oxygen adsorbed on Ni(111) after dosing 3 L O2 at 350 K
functional: the mean of r2SCAN and BEEF-vdW
E_ads of the last O atoms: -2.38 eV
E_ads,avg(O): -2.41 eV

oxygen adsorbed on a single atomic layer of molybdenum on tungsten (110) after a dose of 30 langmuir of O2 at 400 kelvin
functional: BEEF-vdW (VASP)
E_ads of the last O atoms: -3.11 eV
E_ads,avg(O): -3.67 eV

oxygen on W(110), after 100 L of O2 at 300 K
functional: BEEF-vdW (VASP)
E_ads of the last O atoms: -3.25 eV
E_ads,avg(O): -3.69 eV

oxygen on Zr(0001), after 300 L of O2 at 600 K
functional: PET-MAD (a learned potential)
E_ads of the last O atoms: -6.46 eV
E_ads,avg(O): -6.82 eV

oxygen adsorbed on Mo(110) after dosing 10 L O2 at 450 K
functional: BEEF-vdW (VASP)
E_ads of the last O atoms: -3.44 eV
E_ads,avg(O): -3.82 eV

oxygen adsorbed on Rh(111) after dosing 10 L O2 at 450 K
functional: the mean of r2SCAN and BEEF-vdW
E_ads of the last O atoms: -1.39 eV
E_ads,avg(O): -1.79 eV

oxygen adsorbed on V(110) after dosing 1000 L O2 at 250 K
functional: PET-MAD (a learned potential)
E_ads of the last O atoms: -3.83 eV
E_ads,avg(O): -5.56 eV

oxygen adsorbed on Pt(111) after dosing 1000 L O2 at 300 K
functional: the mean of r2SCAN and BEEF-vdW
remark: a saddle wasn't confirmed
E_ads of the last O atoms: -1.08 eV
E_ads,avg(O): -1.07 eV

oxygen adsorbed on Ru(0001) after dosing 30 L O2 at 450 K
functional: the mean of r2SCAN and BEEF-vdW
E_ads of the last O atoms: -1.92 eV
E_ads,avg(O): -2.40 eV

oxygen adsorbed on Ir(111) after dosing 30 L O2 at 300 K
functional: PET-MAD (a learned potential)
E_ads of the last O atoms: -2.13 eV
E_ads,avg(O): -2.44 eV

oxygen adsorbed on a single atomic layer of platinum on iridium (111) after a dose of 3 langmuir of O2 at 400 kelvin
functional: the mean of r2SCAN and BEEF-vdW
E_ads of the last O atoms: -0.636 eV
E_ads,avg(O): -0.567 eV